Formula	Symmetry	Case	Method	Result	expt.
MgSnN2	P-6m2	-	SevenNet-0 (machine-learned potential)	mean atomic volume 13.5 Å³/atom	-
copper oxide CuO	P42/mmc	(101) face, 5.0 Å thick film	DFT (PBEsol)	WF 5.63 eV	CuO (tenorite, C2/c): work function 5.3 eV